First-principles data

Calculations on the reaction Ni(CO)4* → Ni(CO)3* + CO* on Al/Ni-terminated NiAl(110) precovered with 2.1 C2H5 per nm² (0.94 nm² cell) with RPBE//rev-vdW-DF2 (remark: no saddle was found on the path; it binds differently on the clean surface; the top lies below the separated reactants or products) yield a highest energy along the proposed pathway minus the clean-surface value, both relative to the gas phase of -0.83 eV.
With RPBE//rev-vdW-DF2, we obtain for RuO2(a) → RuO(a) + O(a) on the Ru(0001) surface with a preadsorbed silicon density of 15.7 atoms/nm² (1.02 nm² cell) (remark: the layer is metastable; the clean surface was searched harder than the layer; no saddle was found on the path) a highest energy along the proposed pathway minus the clean-surface value, both relative to the gas phase of -1.61 eV.
Calculations on BH3(a) → BH2(a) + H(a) on the Ir(111) surface with a preadsorbed fluorine density of 7.8 atoms/nm² (1.03 nm² cell) with rev-vdW-DF2 (remark: this method missed its lab check on clean surfaces' barriers; no saddle was found on the path; the clean surface's value is doubtful) yield a highest energy along the proposed pathway minus the clean-surface value, both relative to the gas phase of 0.17 eV.